DFT results

AgClHgS (#11)
functional: r²SCAN
net magnetic moment μ: 0.0 μB per atom